First-principles data

Ca<sub>2</sub>GdIr (Cmcm, No. 63) by rVV10+U → density of states within about 0.2 eV of the Fermi energy 0.588 states/eV per atom, spin polarisation near the Fermi level 12.38 %, largest local magnetic moment (spin contribution) 6.939 μ_B
TaW<sub>6</sub>Cu (P4/mmm, No. 123) by r²SCAN+rVV10 → density of states within about 0.2 eV of the Fermi energy 0.539 states/eV per atom
L10 TiIr, [001]–[100] shear strain: +1.8% by DFT-PBEsol → density of states within about 0.2 eV of the Fermi energy 0.975 states/eV per atom, Fermi velocity averaged over the Fermi surface 4.325 10⁵ m/s, E(ε) − E(0) 1.173 meV/atom, shear stress σ<sub>s</sub> 1.434 GPa
Nb<sub>4</sub>Mo<sub>2</sub>C<sub>3</sub> (P3m1, No. 156) by DFT-HSE06 → density of states within about 0.2 eV of the Fermi energy 0.331 states/eV per atom
Y<sub>2</sub>Ni<sub>4</sub>AlSi<sub>3</sub> (P-4m2, No. 115), under biaxial strain of +1.6% in the (001) plane, other dimensions fixed by DFT-PBEsol (remark: doubtful) → density of states within about 0.2 eV of the Fermi energy 0.540 states/eV per atom
LiAl2 (Fm-3m) by DFT-r2SCAN → density of states within about 0.2 eV of the Fermi energy 0.342 states/eV per atom, Fermi velocity averaged over the Fermi surface 11.70 10⁵ m/s
Mg<sub>2</sub>HfIn (P4/mmm, No. 123) by LDA (VWN) → density of states within about 0.2 eV of the Fermi energy 0.460 states/eV per atom, Fermi velocity averaged over the Fermi surface 4.955 10⁵ m/s
CoNi4 (I4/m) by DFT-PBEsol → density of states within about 0.2 eV of the Fermi energy 1.328 states/eV per atom, spin polarisation near the Fermi level -74.03 %, largest local magnetic moment (spin contribution) 1.703 μ_B, magnetocrystalline anisotropy energy (positive for an easy axis) -0.020 meV/atom, MAE density (easy axis if positive) -0.303 MJ/m³, local orbital moment on the most magnetic species 0.072 μ_B; vs expt.: Co0.2Ni0.8 (alloy, Fm-3m): magnetic anisotropy constant = -0.0004 MJ/m³ (293 K, K1; composition in %)
NbS (P-6m2, No. 187), biaxially strained by -2% in the (10-10) plane by r²SCAN+rVV10+SOC → density of states within about 0.2 eV of the Fermi energy 0.563 states/eV per atom, Fermi velocity averaged over the Fermi surface 5.974 10⁵ m/s, E(ε) − E(0) 15.33 meV/atom, average in-plane stress (tensile positive) -8.043 GPa
Mn<sub>6</sub>FeGaC<sub>2</sub> (Fm-3m, No. 225) by DFT-r2SCAN → density of states within about 0.2 eV of the Fermi energy 0.671 states/eV per atom, spin polarisation near the Fermi level -30.28 %, largest local magnetic moment (spin contribution) 3.225 μ_B
Fe<sub>3</sub>Ni<sub>2</sub> (P-3m1, No. 164) by optB88-vdW+SOC → density of states within about 0.2 eV of the Fermi energy 1.042 states/eV per atom, largest local magnetic moment (spin contribution) 2.759 μ_B, max. abs. orbital moment on a single atom 0.072 μ_B; vs expt.: Fe0.6Ni0.4 (alloy, Fm-3m): ordered moment = 2.44 μB (polycrystal, for Fe, 298 K, disordered, neutron scattering)
InGaSSe<sub>2</sub> (P3m1, No. 156) by rev-vdW-DF2 → density of states within about 0.2 eV of the Fermi energy 0.225 states/eV per atom